Simulation summary

- CoF9Ga2 in C2/m: r²SCAN+U average Co Bader charge 2.08 e, average Ga Bader charge 2.27 e, average F Bader charge -0.74 e
- AgGa3In4Sr2 in P-4m2: r2SCAN meta-GGA bulk resistivity times mean free path along the axis where the product is largest 55.3 ×10⁻¹⁶ Ω m²
- InPd2TiZn2 in P-3m1: r2SCAN meta-GGA C11 212 GPa, C12 117 GPa, C13 75.7 GPa, C33 143 GPa, C44 24.9 GPa, C14 34.2 GPa
- Ba3Cl2O5Y2 in I4/mmm: r²SCAN shifted to the HSE06 gap refractive index extrapolated to infinite wavelength 1.87, ε_inf 3.48, refractive index at 589 nm 1.90, long-wavelength birefringence 0.004, double refraction for 589 nm light 0.005, Abbe coefficient 41
- Rb5S5U in C2/m: r²SCAN+rVV10 m*_DOS (electrons) 9.5 m_0, effective DOS Nc (T = 300 K) 7.4e+20 cm^-3, gap to the next-higher conduction band in the same spin channel 0.12 eV, density-of-states mass md* for holes 22 m_0, effective density of states in the valence band at 300 K 2.6e+21 cm^-3, spacing between the uppermost valence band and the next one of like spin 0.28 eV
- Ca2MgPbTe4 in P2/m: r²SCAN+rVV10 distance to the convex hull 52 meV per atom, cohesive energy of the solid 3.71 eV/atom, volumetric mass density 5.45 g/cm3, DFT+SOC formation energy -1.258 eV/atom
- C6H24I2N4O2 in P21/c: r²SCAN+rVV10 electric field gradient Vzz at O -12.9 ×10²¹ V/m², quadrupole asymmetry parameter for oxygen 0.87, magnitude of the O quadrupole coupling constant 7.98 MHz, frequency of the uppermost O NQR line 2.16 MHz, electric field gradient Vzz at I -9.31 ×10²¹ V/m², quadrupole asymmetry parameter for iodine 0.56
- Ti2MoC3 in Pnma: r2SCAN meta-GGA wavelength of the dip in R(λ) 570 nm, R at the reflectance dip 40 %
- NiO8V3Zn2 in C2: r²SCAN+U antiferromagnetic-to-paramagnetic transition temperature 42 K, magnetic transition temperature (MFA) 139 K, Weiss temperature -21 K, width of the magnon spectrum 82 meV, highest magnon speed 3.4 km/s, smallest spin wave velocity 1.4 km/s
- AsKLi2 in Pmmn: r²SCAN shifted to the HSE06 gap n (E ∥ a, λ = 589 nm) 2.58, refractive index along the b axis at 589 nm 2.81, RI at 589 nm (along c) 2.89
- CaLa2O6Ti in R-3: r²SCAN shifted to the HSE06 gap index of refraction at 589 nm for light polarized perpendicular to the c-axis 2.15, RI at 589 nm (along c) 2.10
- IrRh in R-3m: r2SCAN meta-GGA G-modulus 203 GPa, modulus of elasticity in tension 506 GPa, Poisson's ratio σ 0.25, volumetric mass density 17.6 g/cm3, K 333 GPa, AU 0.22